Simulation summary

We ran ωB97X-D3(BJ) on the reactant complex of the gas-phase abstraction Ni(acac)2 + OH → Ni(CH3C(O)CHC(CH2)O)(acac) + H2O (quartet; acac: acetylacetonate) (remark: a ground state's spin is unsure) and found that its entropy difference ΔS vs. free reactants (298 K, 1 bar) is -149.3 J/(mol K). When an intermediate of the gas-phase abstraction MoO2I2 + CH3 → MoO2I + CH3I (doublet, with both the old and the new bonds) is calculated with ωB97X-D3(BJ), the entropy difference ΔS vs. free reactants (298 K, 1 bar) is -125.8 J/(mol K), the sum of Hirshfeld atomic charges Σq over the fragment from reactant 1 is -0.13 e and the sum of atomic spin populations over the first reactant is 0.98. We ran ωB97X-D3(BJ) on the reactant complex of the gas-phase reaction SiCl3(CH2CH2CH3) + Si(OH)(OSiH3)3 → Si(OSiH3)3(OSiCl2(CH2CH2CH3)) + HCl (singlet; second reactant: a molecular model of a lone silanol; surface modeled: silica) and found that its entropy difference ΔS vs. free reactants (298 K, 1 bar) is -195.9 J/(mol K) and its sum of Hirshfeld atomic charges Σq over the fragment from reactant 1 is 0.11 e. We ran ωB97X-D3(BJ) on the product complex (PC) for the ligand exchange MoO2F2(g) + Al(C2H5)3(g) → MoO2(C2H5)F(g) + Al(C2H5)2F(g) (total electron spin 0) and found that its entropy difference ΔS vs. free reactants (298 K, 1 bar) is -190.1 J/(mol K), its bond length d_O–Al of the additional bond between the two reacting species is 1.91 angstrom, its Mayer bond order (MBO) of the additional O–Al bond linking the reactants is 0.56 and its sum of Hirshfeld atomic charges Σq over the fragment from reactant 1 is -0.12 e. We ran ωB97X-D3(BJ) on the reactant complex of the gas-phase oxidative addition Rh(hfac)(CO) + NH3 → RhH(hfac)(NH2)(CO) (singlet; hfac: hexafluoroacetylacetonate) and found that its entropy difference ΔS vs. free reactants (298 K, 1 bar) is -156.2 J/(mol K) and its sum of Hirshfeld atomic charges Σq over the fragment from reactant 1 is -0.26 e. When the reactant-side complex (gas-phase ligand exchange, MoCl5 + Al(CH3)3 → Mo(CH3)Cl4 + Al(CH3)2Cl) (total electron spin 1/2) is calculated with ωB97X-D3(BJ), the entropy difference ΔS vs. free reactants (298 K, 1 bar) is -163.3 J/(mol K), the sum of Hirshfeld atomic charges Σq over the fragment from reactant 1 is 0.28 e and the sum of atomic spin populations over the first reactant is 0.99. When the product complex of the gas-phase ligand exchange Ir(acac)(CO)2 + AlI3 → IrI(CO)2 + Al(acac)I2 (singlet; acac: acetylacetonate) is calculated with ωB97X-D3(BJ), the entropy difference ΔS vs. free reactants (298 K, 1 bar) is -176.5 J/(mol K), the bond length d_Ir–I of the additional bond between the two reacting species is 2.68 angstrom, the Mayer bond order (MBO) of the additional Ir–I bond linking the reactants is 0.48 and the sum of Hirshfeld atomic charges Σq over the fragment from reactant 1 is -0.02 e. When the reactant-side complex (gas-phase ligand exchange, Al(CH3)2Cl + BH3 → AlH(CH3)Cl + BH2CH3) (total electron spin 0) is calculated with ωB97X-D3(BJ), the entropy difference ΔS vs. free reactants (298 K, 1 bar) is -149.8 J/(mol K), the bond length d_Al–B of the additional bond between the two reacting species is 2.44 angstrom, the Mayer bond order (MBO) of the additional Al–B bond linking the reactants is 0.17, the bond length d_Cl–B of the additional bond between the two reacting species is 1.99 angstrom, the Mayer bond order (MBO) of the additional Cl–B bond linking the reactants is 0.67 and the sum of Hirshfeld atomic charges Σq over the fragment from reactant 1 is 0.17 e. We ran ωB97X-D3(BJ) on the product complex (PC) for the ligand exchange AlF3(g) + AlH(CH3)2(g) → AlHF2(g) + Al(CH3)2F(g) (total electron spin 0) and found that its entropy difference ΔS vs. free reactants (298 K, 1 bar) is -170.9 J/(mol K), its bond length d_F–Al of the additional bond between the two reacting species is 1.86 angstrom, its Mayer bond order (MBO) of the additional F–Al bond linking the reactants is 0.52 and its sum of Hirshfeld atomic charges Σq over the fragment from reactant 1 is -0.08 e. When the reactant complex of the gas-phase insertion IrF6 + SiCl2 → Ir(SiCl2F)F5 (quartet) is calculated with ωB97X-D3(BJ), the entropy difference ΔS vs. free reactants (298 K, 1 bar) is -135.5 J/(mol K), the bond length d_F–Si of the additional bond between the two reacting species is 2.60 angstrom, the Mayer bond order (MBO) of the additional F–Si bond linking the reactants is 0.14, the sum of Hirshfeld atomic charges Σq over the fragment from reactant 1 is -0.26 e and the sum of atomic spin populations over the first reactant is 2.09. We ran ωB97X-D3(BJ) on the product complex (PC) for the ligand exchange TiBr4(g) + AlH3(g) → TiHBr3(g) + AlH2Br(g) (total electron spin 0) and found that its entropy difference ΔS vs. free reactants (298 K, 1 bar) is -126.8 J/(mol K), its bond length d_Ti–Al of the additional bond between the two reacting species is 2.92 angstrom, its Mayer bond order (MBO) of the additional Ti–Al bond linking the reactants is 0.26, its bond length d_Ti–H of the additional bond between the two reacting species is 1.79 angstrom, its Mayer bond order (MBO) of the additional Ti–H bond linking the reactants is 0.52 and its bond length d_Br–Al of the additional bond between the two reacting species is 2.38 angstrom. We ran ωB97X-D3(BJ) on an intermediate of the gas-phase ligand exchange RhCp(CO)2 + AlCl3 → RhCl(CO)2 + AlCpCl2 (singlet, with both the reactant and the product bonds) and found that its entropy difference ΔS vs. free reactants (298 K, 1 bar) is -177.2 J/(mol K) and its sum of Hirshfeld atomic charges Σq over the fragment from reactant 1 is 0.24 e. We ran ωB97X-D3(BJ) on the initial complex formed between InF3 and N2H4 in the gas phase before protolytic cleavage to In(NH2NH)F2 and HF (total electron spin 0) and found that its entropy difference ΔS vs. free reactants (298 K, 1 bar) is -143.3 J/(mol K) and its sum of Hirshfeld atomic charges Σq over the fragment from reactant 1 is -0.29 e. We ran ωB97X-D3(BJ) on the reactant complex (RC) of the oxidative addition PtCl2(CO)2(g) + N2H4(g) → Pt(NH2)2Cl2(CO)2(g) (total electron spin 0) and found that its entropy difference ΔS vs. free reactants (298 K, 1 bar) is -136.3 J/(mol K) and its sum of Hirshfeld atomic charges Σq over the fragment from reactant 1 is -0.01 e. We ran ωB97X-D3(BJ) on an intermediate of the gas-phase reaction RuCp2 + Si(NH2)4 → Ru(NH2)Cp + Si(NH2)3(cyclo[CHCHCHCHCH]) (singlet, with both the old and the new bonds; second reactant: a molecular model of an amino group; surface modeled: silicon nitride) and found that its entropy difference ΔS vs. free reactants (298 K, 1 bar) is -183.6 J/(mol K), its bond length d_Ru–N of the additional bond between the two reacting species is 2.11 angstrom, its Mayer bond order (MBO) of the additional Ru–N bond linking the reactants is 0.54 and its sum of Hirshfeld atomic charges Σq over the fragment from reactant 1 is 0.05 e. We ran ωB97X-D3(BJ) on the entrance-channel complex of the gas-phase C6H5NH2 + SiCl(OSiH3)3 → HCl + Si(OSiH3)3(NHC6H5) reaction (singlet; second reactant: a molecular model of a chloride; surface modeled: silica) and found that its entropy difference ΔS vs. free reactants (298 K, 1 bar) is -198.5 J/(mol K) and its sum of Hirshfeld atomic charges Σq over the fragment from reactant 1 is 0.10 e. We ran ωB97X-D3(BJ) on an intermediate in the gas-phase ligand metathesis MoO2F2 + Al(CH3)2Cl → MoO2ClF + Al(CH3)2F (singlet, with both the reactant and the product bonds) and found that its entropy difference ΔS vs. free reactants (298 K, 1 bar) is -170.2 J/(mol K) and its sum of Hirshfeld atomic charges Σq over the fragment from reactant 1 is -0.05 e. When the product complex of the gas-phase protolysis Ru(EtCp)2 + HCl → Ru(EtCp)Cl + EtCpH (singlet; EtCpH: 1-ethylcyclopentadiene) is calculated with ωB97X-D3(BJ), the entropy difference ΔS vs. free reactants (298 K, 1 bar) is -150.9 J/(mol K) and the sum of Hirshfeld atomic charges Σq over the fragment from reactant 1 is 0.29 e. When the reactant complex of the gas-phase ligand exchange Mo(CH2CHCH2)Cp(CO)2 + Al(CH3)3 → Mo(CH2CHCH2)(CH3)(CO)2 + Al(CH3)2Cp (total electron spin 0) is calculated with ωB97X-D3(BJ), the entropy difference ΔS vs. free reactants (298 K, 1 bar) is -175.9 J/(mol K), the bond length d_O–Al of the additional bond between the two reacting species is 2.10 angstrom, the Mayer bond order (MBO) of the additional O–Al bond linking the reactants is 0.34 and the sum of Hirshfeld atomic charges Σq over the fragment from reactant 1 is 0.26 e. When the reactant complex of the gas-phase oxidative addition Rh(acac) + H2O → RhH(acac)(OH) (triplet; acac: acetylacetonate) is calculated with ωB97X-D3(BJ) (remark: a ground state's spin is unsure), the entropy difference ΔS vs. free reactants (298 K, 1 bar) is -127.9 J/(mol K). We ran ωB97X-D3(BJ) on the reactant-side complex (gas-phase ligand exchange, NbBr5 + AlH(CH3)2 → NbHBr4 + Al(CH3)2Br) (total electron spin 0) and found that its entropy difference ΔS vs. free reactants (298 K, 1 bar) is -162.4 J/(mol K) and its sum of Hirshfeld atomic charges Σq over the fragment from reactant 1 is 0.28 e. We ran ωB97X-D3(BJ) on the reactant complex of the gas-phase ligand exchange Rh(C2H4)2(acac) + Al(CH3)3 → Rh(C2H4)2(CH3) + Al(acac)(CH3)2 (singlet; acac: acetylacetonate) and found that its entropy difference ΔS vs. free reactants (298 K, 1 bar) is -171.6 J/(mol K) and its sum of Hirshfeld atomic charges Σq over the fragment from reactant 1 is 0.33 e. When the reactant complex of the gas-phase ligand exchange SiH3N(CH3)2 + Al(C2H5)3 → SiH3CH2CH3 + Al(N(CH3)2)(C2H5)2 (total electron spin 0) is calculated with ωB97X-D3(BJ), the entropy difference ΔS vs. free reactants (298 K, 1 bar) is -205.5 J/(mol K) and the sum of Hirshfeld atomic charges Σq over the fragment from reactant 1 is 0.30 e. We ran ωB97X-D3(BJ) on the product complex of the gas-phase ligand exchange Nb(CH3O)5 + SiH2Cl2 → Nb(CH3O)4Cl + SiH2ClOCH3 (singlet) and found that its entropy difference ΔS vs. free reactants (298 K, 1 bar) is -200.6 J/(mol K), its bond length d_O–Si of the additional bond between the two reacting species is 1.92 angstrom, its Mayer bond order (MBO) of the additional O–Si bond linking the reactants is 0.50 and its sum of Hirshfeld atomic charges Σq over the fragment from reactant 1 is 0.36 e. We ran ωB97X-D3(BJ) on the initial complex formed between AlH(CH3)2 and HCOOH in the gas phase before protolytic cleavage to AlH(HCOO)(CH3) and CH4 (total electron spin 0) and found that its entropy difference ΔS vs. free reactants (298 K, 1 bar) is -171.1 J/(mol K) and its sum of Hirshfeld atomic charges Σq over the fragment from reactant 1 is -0.22 e. We ran ωB97X-D3(BJ) on the reactant complex of the gas-phase reaction Zr(N(CH3)2)4 + cyclo[NHSiH2NHSiH2] → Zr(NHSiH2NHSiH2N(CH3)2)(N(CH3)2)3 (singlet; second reactant: a molecular model of a silazane ring of two Si; surface modeled: silicon nitride) (remark: a structure keeps a stray imaginary mode) and found that its entropy difference ΔS vs. free reactants (298 K, 1 bar) is -210.1 J/(mol K). When the reactant-complex minimum on the gas-phase potential energy surface for the silylation InCl3 + SiHCl3 → In(SiCl3)Cl2 + HCl (total electron spin 0) is calculated with ωB97X-D3(BJ), the entropy difference ΔS vs. free reactants (298 K, 1 bar) is -145.8 J/(mol K), the bond length d_In–Cl of the additional bond between the two reacting species is 2.71 angstrom, the Mayer bond order (MBO) of the additional In–Cl bond linking the reactants is 0.28 and the sum of Hirshfeld atomic charges Σq over the fragment from reactant 1 is -0.19 e. We ran ωB97X-D3(BJ) on the product complex of the gas-phase reaction Zr(N(CH3)2)4 + SiH3OH → Zr(N(CH3)2)3(OSiH3) + HN(CH3)2 (singlet; second reactant: a molecular model of a lone silanol, in its smallest model; surface modeled: silica) and found that its entropy difference ΔS vs. free reactants (298 K, 1 bar) is -182.8 J/(mol K) and its sum of Hirshfeld atomic charges Σq over the fragment from reactant 1 is 0.22 e. When the entrance-channel complex of the gas-phase MoOCl4 + Si(CH3)(OSiH3)3 → MoO(CH3)Cl3 + SiCl(OSiH3)3 reaction (singlet; second reactant: a molecular model of a methyl; surface modeled: a low-k organosilicate) is calculated with ωB97X-D3(BJ), the entropy difference ΔS vs. free reactants (298 K, 1 bar) is -197.3 J/(mol K), the bond length d_Mo–O of the additional bond between the two reacting species is 2.55 angstrom, the Mayer bond order (MBO) of the additional Mo–O bond linking the reactants is 0.16 and the sum of Hirshfeld atomic charges Σq over the fragment from reactant 1 is 0.08 e. When the reactant complex of the gas-phase abstraction Rh(acac)(cod) + H → Rh(cyclo[CH2CH2CHCHCH2CHCHCH])(acac) + H2 (doublet; acac: acetylacetonate, cod: 1,5-cyclooctadiene) is calculated with ωB97X-D3(BJ), the entropy difference ΔS vs. free reactants (298 K, 1 bar) is -84.5 J/(mol K), the bond length d_Rh–H of the additional bond between the two reacting species is 1.54 angstrom, the Mayer bond order (MBO) of the additional Rh–H bond linking the reactants is 0.87, the sum of Hirshfeld atomic charges Σq over the fragment from reactant 1 is 0.07 e and the sum of atomic spin populations over the first reactant is 0.99. When the reactant complex of the gas-phase ligand exchange MoO2Cl2 + Al(C2H5)3 → MoO2(C2H5)Cl + Al(C2H5)2Cl (singlet) is calculated with ωB97X-D3(BJ), the entropy difference ΔS vs. free reactants (298 K, 1 bar) is -177.5 J/(mol K), the bond length d_O–Al of the additional bond between the two reacting species is 2.06 angstrom, the Mayer bond order (MBO) of the additional O–Al bond linking the reactants is 0.31 and the sum of Hirshfeld atomic charges Σq over the fragment from reactant 1 is 0.23 e. When the reactant-side complex (gas-phase ligand exchange, MoO2Cl2 + AlI3 → MoO2ClI + AlClI2) (total electron spin 0) is calculated with ωB97X-D3(BJ), the entropy difference ΔS vs. free reactants (298 K, 1 bar) is -174.5 J/(mol K), the bond length d_O–Al of the additional bond between the two reacting species is 1.86 angstrom, the Mayer bond order (MBO) of the additional O–Al bond linking the reactants is 0.63 and the sum of Hirshfeld atomic charges Σq over the fragment from reactant 1 is 0.15 e.